The etch step (*O)SiCl3 + HF(g) → *OH + SiCl3F(g) (HF breaking the last Si-O back bond; once the site has reacted with 2 HCl) on α-cristobalite SiO2(101) with a surface Cl concentration of 4.9 × 10¹⁴ atoms/cm² (simulation box with 1.63 nm² in-plane area) was studied in r²SCAN+rVV10, where its highest occupied orbital energy ε_HOMO of the slab relative to E_vac (post-step, any volatile product removed) equals -8.51 eV, its slab LUMO energy vs. vacuum after reaction, with any gas-phase product removed equals -1.81 eV and its outward dipole difference per cell, μ_final − μ_initial, between the surfaces after and before the step, with any gaseous product desorbed equals -0.10 e Å.
The etch step (*Ge)2(*SiH)Ge• + CCl4(g) → (*Ge)2(*SiH)GeCl + CCl3(g) (the dangling bond taking Cl from CCl4) on (2×1) Si0.5Ge0.5(100) with one hydrogen atom chemisorbed on each atom of the surface dimers (simulation box with 1.22 nm² in-plane area) was studied in r²SCAN+rVV10 (remark: its k-points omit Γ, so the gap may be too wide; one random arrangement of the alloy), where its position of the slab's highest filled level prior to reaction, with the vacuum level set to zero equals -4.99 eV, its E_LUMO (slab, before reaction, vs. vacuum) equals -4.10 eV and its highest occupied orbital energy ε_HOMO of the slab relative to E_vac (post-step, any volatile product removed) equals -5.39 eV.